Calculated properties

* TiMoCoAl (space group Pmmm): DFT-PBEsol (remark: doubtful: it includes the strain energy of another functional's geometry) heat of formation -0.26 eV per atom
* HfZrCN (space group R3m): LAK (remark: doubtful: it includes the strain energy of another functional's geometry) heat of formation -1.44 eV per atom
* rhombohedral Mg₃O₈Si₂Zn (space group R3̄m, no. 166): DFT-PBE heat of formation -2.56 eV per atom
* trigonal lanthanum yttrium oxide La₃YO₆ (space group P3m1, no. 156): DFT-PBE heat of formation -3.45 eV per atom